Calculations on a film, in (11-20) orientation, of In3Te2 (thickness of about 9 Å, with substitution of the outermost In by Al) with DFT (r2SCAN) yield a work function of 4.2 eV.
Calculations on a (110) film of Co2GaAl (about 8 Å thick, with Hf for the outermost Al) with DFT (PBEsol) yield a work function of 4.4 eV.
Calculations on the (110) surface of Sc4O (Cmce) (5.6 Å film) with EV93 yield a work function of 2.7 eV.
Calculations on a (11-20)-oriented surface of CaS2Y (P6_3/mmc) (t_film = 3.9 Å) with DFT (LDA) yield a work function of 3.0 eV.
Calculations on a (0 1 0)-oriented surface of CaLa2Zn (Immm) (t_film = 10.8 Å) with HSE03 yield a work function of 2.8 eV.
Calculations on a (11-20)-oriented surface of ε′-FeH (t_film = 5.2 Å) with DFT (PBEsol) yield a work function of 4.0 eV.
Calculations on a (100) film of Y2Mo2Ge2C (about 9 Å thick (on the ordered crystal's own axes), with Nb for the outermost Mo) with hybrid DFT (HSE06) yield a work function of 3.4 eV.
Calculations on a (10-10)-oriented surface of La3NiPt2Sn3 (P-62m) (t_film = 13.1 Å) with DFT (r2SCAN) yield a work function of 2.8 eV.